{"formula": "bare amorphous HfO2 substrate", "case": "reaction Hf(OtBu)4 → Hf(OtBu)3* + OtBu* (Hf(OtBu)4 = tetrakis(tert-butoxo)hafnium), 1.19 nm² slab cell, gas phase at 10 Pa", "xc": "transition-state theory on rev-vdW-DF2//r2SCAN+rVV10", "remark": "this method missed its lab check on sticking probabilities; crowded by its periodic images; one patch of a glass that a learned potential made", "activation energy for reaction out of the adsorbed state from the Arrhenius equation at 250 °C [eV]": 0.45, "log10 of the surface reaction rate constant relative to the adsorbed state, k in s⁻¹, T = 250 °C": 8.2, "lg(k_rev/s⁻¹), T = 250 °C": 6.8, "lg(rf / s⁻¹) per site, reverse reaction excluded, T = 250 °C": 4.0}
{"formula": "bare TiN(100) slab", "case": "reaction Mo(MeCp)(CO)2(NO) → O* + C8H7MoNO2* (Mo(MeCp)(CO)2(NO) = dicarbonyl(methylcyclopentadienyl)(nitrosyl)molybdenum) at a full inhibitor layer of aniline (bound by aniline → C6H6N* + ½ H2; 4.5 per nm²), less one molecule per cell,, A = 1.78 nm² per cell", "xc": "r2SCAN+rVV10", "remark": "not checked against measurements; other bonds change too", "reaction energy before product desorption, relative to the separated reactants [eV]": -3.51}